DFT results

Calculations on interstitial Pd (Pd_{i}) in alpha-tin monoxide (space group No. 129) with DD-RSH-CAM (remark: a lower state may be missing; a further charge may be stable; this method missed its lab check) yield an only stable charge state of 0.00 e.